Calculated properties

Q: What does ωB97M-V with measured sublimation enthalpies and rev-vdW-DF2's formation energy of the solid give for the reaction MoF6(g) + 4 SiH3N(CH3)2(g) → MoSi2(s) + 2 SiHF3(g) + 4 HN(CH3)2(g) + 3 H2(g) (remark: this method missed its lab check)?
A: The ΔH_rxn(298 K) is -9.06 eV.